hybrid DFT (HSE06) gives C on O's site with added H near the interface of amorphous Al2O3 on β-Ga2O3(-201) (3.4 Å into β-Ga2O3 from interface 1) (remark: one site in one model; this method missed its lab check) a defect transition energy (+1/-1) measured upward from the top of the β-Ga2O3 valence band of 2.76 eV.